According to DFT (r2SCAN), In2IrO5 in C2/m, No. 12 has a volume of 12.2 A^3/atom.
At the r2SCAN+rVV10 level, LaBiRuO5 in P21/c shows a density of 8.47 g/cm^3, an energy relative to competing phases of 26 meV atom⁻¹, a cohesive energy of 5.53 eV/atom and a D(E_F) of 0.14 per eV per atom.
According to r2SCAN+rVV10, SiP2N4S in P2_1, No. 4 has a density of 2.88 g/cm^3, an energy relative to competing phases of 41 meV atom⁻¹ and a cohesive energy of 4.91 eV/atom.
At the r2SCAN+rVV10 level, Si3As2Se3 in P1, No. 1 shows a computed band gap of 1.23 eV.
According to AMSET (on r2SCAN's bands), CdZnTe2 in I-42d, No. 122 (light: sun, lifetime: 1, gap: HSE06, bands: semilocal) has an electron drift mobility in the PV cell of 686.3 cm²/(V s) and a hole mobility μ_p in the solar cell of 58.7 cm²/(V s).
According to DFT (r2SCAN), the (10-17) facet of Ta2Mn3Co in R-3m, No. 166 has an electron work function of 3.94 eV.
According to r2SCAN+U, NiFe2O4 (NFO) in Cm, No. 8 has a density of 5.33 g/cm^3 and an energy relative to competing phases of 46 meV atom⁻¹. In experiments on NiFe2O4 (trevorite, Fd-3m), the density is 5.35 g/cm³.
According to r2SCAN+rVV10, Ge5Se4S in Pnma, No. 62 has a net spin moment of 0.00 μB/atom.